Calculated properties

compound, symmetry, system, method, remark, result
gaseous ScCl3(thf), -, name: trichloro(tetrahydrofuran)scandium, ωB97M-V without VV10//ωB97X-D3(BJ), not checked against measurements, mean static electronic polarizability 18.5 Å³
ferroelectric orthorhombic HfO2, -, "La atom occupying a Hf lattice site neighboring a C atom occupying an O lattice site (La_Hf–C_O), charge 0, spin 1/2, on the O site with 4 Hf at a mean 2.18 Å, about C1 symmetry, nucleus: Hf with 6 O at 2.05 to 2.17 Å and 1 C at 2.57 Å, 2.57 Å from the atom with the most spin", HSE06, the electron may be partly the host's own; the isotropic part lacks core polarization, principal ¹⁷⁷Hf hyperfine value (smallest in size) 46.9 MHz; principal ¹⁷⁷Hf hyperfine value (middle in size) 49.0 MHz; principal ¹⁷⁷Hf hyperfine value (largest in size) 71.8 MHz
beta-Ga2O3, C2/m, "Ca on Ga's site next to Ge on Ga's site, charge +1, spin 1/2, on the Ga site with 4 O at a mean 1.84 Å and the Ga site with 6 O at a mean 2.00 Å, about C1 symmetry, nucleus: Ga with 4 O at 1.81 to 1.91 Å, 1.91 Å from the atom with the most spin", r2SCAN on HSE06 geometries, the isotropic part lacks core polarization; in a test radical the isotropic part was over 25% off the all-electron value, isotropic ⁶⁹Ga hyperfine coupling a -75.1 MHz; axial ⁶⁹Ga hyperfine coupling b (A∥ = a + 2b) 1.40 MHz
bare Re(0001), -, "ordered monolayer of the phosphonic acid C10H6F17O3P (R-PO(OH)2 → RPO3H* + ½ H2, R = 1H,1H,2H,2H-perfluorodecyl), 2.54 molecules per nm², 1 per cell", rev-vdW-DF2, this kind of calculation missed its lab check, "monolayer thickness (from the uncoated surface's top atom to the molecules', not counting H) 12.1 Å"
hydrogen migration along a Σ5 [001](210) symmetric tilt grain boundary of bcc-Mo, -, -, r²SCAN, this method missed its lab check, "activation energy including any defect formation (along [001]) 0.29 eV; activation energy including any defect formation (along [1-20]) 0.78 eV; activation energy in the easiest direction minus the bulk's 0.12 eV; activation energy in the easiest direction minus the bulk's, plus the segregation energy -0.77 eV"
elementary step AlH3F* → AlH3* + F* at the Al/Ru-terminated (110) surface of RuAl, -, -, harmonic transition-state theory on RPBE//rev-vdW-DF2, -, "log10 of the forward rate constant in s⁻¹ (200 °C) 8.0; log10 of the forward rate constant in s⁻¹ (300 °C) 9.2; log10 of the forward rate constant in s⁻¹ (400 °C) 10.0; log10 of the backward rate constant in s⁻¹ (300 °C, per site at unit coverages) 13.1"
GaAs, -, "Ir atom occupying a Ga lattice site (Ir_Ga), charge +1, spin 1/2, about C3v symmetry, nucleus: Ga with 4 As at 2.45 to 2.46 Å, 8.07 Å from the atom with the most spin, mean of 3 alike", DD-PBE0 on HSE06 geometries, sensitive to the k-mesh, net spin on the atom (in its Voronoi cell) 0.005 electrons
"thermal ALD of W on W(110) from WOCl4, then chd", -, "doses: 10 Pa for 2 s then 100 Pa for 10 s, with 5 s purges, chd: 1,3-cyclohexadiene", a mean-field microkinetic model on optB88-vdW//rev-vdW-DF2 (worse than guessing on published processes), "this model missed its lab check; no growth of W, with solid WCl2 favoured; that may be false, as this functional puts deposition too far uphill", net W growth per cycle (300 °C) 0.00 atoms/nm²
reaction Cu(P(CH3)3)(Cp)* → Cu(Cp)* + P(CH3)3* on Al/Cu-terminated η2-CuAl(001) (axes b < c < a), -, -, rev-vdW-DF2, this method missed its lab check, activation barrier from the adsorbed reactant 0.11 eV; energy of the transition state relative to the gas-phase reactant -1.81 eV
monolayer of WSe2, -, "one impact of a neutral 25 eV H atom, incident along the normal, aimed at a point 0.1 Å from the highest W atom, on a line that passes 1.84 Å from Se at the top and 1.87 Å from Se at the top, slab at 0 K, depths below the host's highest atom, negative above it", r2SCAN molecular dynamics, "one trajectory, not a mean", kinetic energy of the slab (at 51.7 fs) 0.25 eV
"lanthanum and tantalum co-doped tetragonal-phase ZrO2 (P42/nmc), at 6.25% and 6.25% of cation sites, respectively", -, "in-plane lattice fixed to the polar phase's (001) plane at -2% biaxial strain, most stable orientation of this phase, one Zr28La2Ta2O64 special quasirandom structure", HSE06 on r2SCAN+rVV10 geometries, the same calculation in r2SCAN+rVV10 missed its lab check, energy relative to the polar Pca21 film -1.0 meV per formula unit
amorphous HfO2 on amorphous SiO2, -, Si atom (bonded to 4 O at 1.59 to 1.72 Å; 3.8 Å from the defect's centre; 1.7 Å into the amorphous SiO2 from the interface) at an O vacancy with added H (charge +3; 0.9 Å into the amorphous HfO2 from the interface) in a stack, PBEsol ΔSCF on HSE06 geometries, atoms' shifts narrowly missed their lab check; one small model of the interface; includes a wider rearrangement of the stack; atoms move off their sites; the passivant doesn't stay bonded at the defect; the frozen core made Si's shifts 12% too large in test molecules, core-level Si 2p binding-energy shift (relative to the same atom without the defect) 1.63 eV; initial-state part of the Si 2p shift (relative to the same atom without the defect) 1.53 eV; final-state (screening) part of the Si 2p shift (relative to the same atom without the defect) 0.10 eV
amorphous ternary oxide containing gallium and zinc in a mole ratio of 2 to 1, -, "O atom (bonded to 2 Ga and 1 Zn; 3.98 Å from the defect) at an O vacancy (charge 0; the missing O was bonded to 2 Ga and 1 Zn; nearest metals Ga at 1.2 Å, Ga at 1.5 Å, Zn at 2.7 Å, Ga at 3.5 Å and Zn at 3.6 Å)", r²SCAN, not checked against measurements; a learned potential made the glass; includes a lasting rearrangement of the glass; with the core hole its sign may differ, initial-state O 1s binding-energy shift (relative to its element's mean in the defect-free film) 0.50 eV; initial-state O 1s binding-energy shift (relative to the same atom without the defect) 0.23 eV
cubic Y2O3, Ia-3, "Al on Y's site next to N on O's site, charge 0, spin 1/2, on the Y site with 6 O at a mean 2.28 Å, about C1 symmetry, nucleus: O with 3 Y at 2.17 to 2.20 Å, 2.83 Å from the atom with the most spin", r2SCAN on HSE06 geometries, -, quadrupole coupling eQVzz/h of ¹⁷O 0.90 MHz; net spin on the atom (in its Voronoi cell) 0.054 electrons
fragmentation of the Si(CH3)3(OC(CH3)(CHC(CH3)(O))) adsorbate into surface-bound Si(CH3)2(OC(CH3)(CHC(CH3)(O))) and CH3 species on the nickel (111) surface, -, -, rev-vdW-DF2, -, Si-C distance in the transition state (breaking bond) 2.05 Å; magnitude of the transition state's imaginary frequency (rigid slab) 141 cm-1; net Bader charge on the adsorbate in the transition state -0.58 e; zero-point correction to the forward barrier -0.05 eV
H2(ad) + I(ad) → HI(ad) + H(ad) on tetragonal MoSi2(110) with Mo/Si termination, -, -, harmonic transition-state theory on r2SCAN+rVV10//rev-vdW-DF2, the same calculation in rev-vdW-DF2 missed its lab check on barriers, "log10 of the forward rate constant in s⁻¹ (200 °C, per site at unit coverages) -2.2; log10 of the forward rate constant in s⁻¹ (300 °C, per site at unit coverages) 0.3; log10 of the forward rate constant in s⁻¹ (400 °C, per site at unit coverages) 2.1; log10 of the backward rate constant in s⁻¹ (300 °C, per site at unit coverages) 11.9"
cubic SrTiO3 (Pm-3m) with F on 4.17% of the O sites (2.1×10²¹ cm⁻³), -, "periodic array of neutral dopants, at the undoped r2SCAN lattice, no spin-orbit coupling", LAK on r2SCAN geometries, the same calculation in HSE06 missed its lab check; forms that distort the whole host were lower, theoretical change in the band gap (undoped host with as many electrons in jellium) 0.181 eV; optical effective mass (undoped host with as many electrons in jellium) 0.824 m_e; unscreened plasma energy (undoped host with as many electrons in jellium) 1.87 eV
surface reaction Ir(CH2CHCH2)3_ads → Ir(CH2CHCH2)2(CH2CHCH)_ads + H_ads on Ir(111) with 5.6 × 10¹⁴ cm⁻² of preadsorbed CO, -, 1.61 nm² surface supercell, r2SCAN+rVV10//rev-vdW-DF2, "the same calculation in rev-vdW-DF2 missed its lab check on clean surfaces' barriers; the barrier may be too high, as the path starts above the reactants' lowest state; the clean surface was searched harder than the layer; it binds differently on the clean surface", "energy of the transition state less that on the clean surface, both relative to the gas 0.67 eV"
amorphous InGaZnO_x (In/Ga/Zn molar ratio 5/1/6), -, metal with a share of the trapped electrons at an O vacancy (charge 0), LAK on r2SCAN geometries, "such values missed their lab check, which had only other elements; a learned potential made the glass; some sites may ionize in a larger cell; some sites include a lasting rearrangement of the glass", size of the quadrupole coupling C_Q of ¹¹⁵In (mean over the 3 sites where it's bonded to 5 O) 213 MHz
β-Si3N4(0001) with 6.0 NH2 and 6.0 NH per nm², -, "C atom (in C6H23HfN6Ti; bonded to 3 H and N; one of 6 alike) of the adsorbed product of the step Hf-N-H* + Ti(NMe2)4 → Hf-N-Ti(NMe2)3* + HNMe2 (earlier: HfCl4 binds at N-H and loses Cl as HCl, then NH3 replaces the grafted group's Cl with NH2, releasing HCl (three times)), coverage 0.67 per nm²", r2SCAN ΔSCF on r2SCAN+rVV10 geometries, not checked against measurements; the product may have lower forms, "core-level C 1s binding-energy shift (relative to C bonded to 3 H and N in gaseous Ti(NMe2)4, a mean over 8 such atoms) -1.84 eV; initial-state part of the C 1s shift (relative to C bonded to 3 H and N in gaseous Ti(NMe2)4, a mean over 8 such atoms) -0.94 eV; final-state (screening) part of the C 1s shift (relative to C bonded to 3 H and N in gaseous Ti(NMe2)4, a mean over 8 such atoms) -0.90 eV"
gaseous Ge(OH)(iPr-amd), -, "name: (N,N'-diisopropylacetamidinato)(hydroxo)germanium", G0W0@ωB97X-D3(BJ)//ωB97X-D3(BJ), -, "binding energy of occupied level 19 (counted from the highest, with levels of like energy grouped) 18.0 eV; binding energy of occupied level 20 (counted from the highest, with levels of like energy grouped) 19.0 eV"
Ge, -, "P at a substitutional site neighboring Bi at a substitutional site (P_Ge–Bi_Ge), at the measured lattice, charge +1, spin 1/2, about Cs symmetry, nucleus: Ge with 3 Ge at 2.43 Å and 1 Bi at 2.70 Å, 4.48 Å from the atom with the most spin", HSE06, "this charge is never the stable one; rough, as it's sensitive to the k-mesh; the isotropic part lacks core polarization", isotropic ⁷³Ge hyperfine coupling a -3.72 MHz; axial ⁷³Ge hyperfine coupling b (A∥ = a + 2b) -3.42 MHz
elementary step SiHBr3* + * → SiBr3* + H* on Mo5Si3(110) with Si termination, -, -, r2SCAN+rVV10//rev-vdW-DF2, the same calculation in rev-vdW-DF2 missed its lab check; the saddle is mainly another motion than the bond's breaking, activation barrier from the adsorbed reactant 0.08 eV; energy of the transition state relative to the gas-phase reactant -0.46 eV
aqueous Si-Ge scission with HF as the etching species (Si(GeH3)(OH)2-GeH3 cluster for SiGe), -, "2 additional explicit waters, etchant concentration 1 mol/L, associative mechanism, alternative to the lowest-energy path located", r2SCAN-D4/SMD//B3LYP-D4, this method missed its lab check; ωB97M-V's barriers for Ge and SiGe are far above those from measured etch rates, Gibbs energy barrier at 25 °C (largest rise from the reactants or any minimum reached first) 62.0 kJ/mol